DFT results

Al7As5Sb2 (space group R3m), at 6 GPa by PET-OMat-S (machine-learned potential) (remark: without LO-TO splitting) => top optical phonon 401 cm⁻¹
Sc4InAl3N8 (space group R3m) by r2SCAN meta-GGA (remark: without LO-TO splitting) => top optical phonon 742 cm⁻¹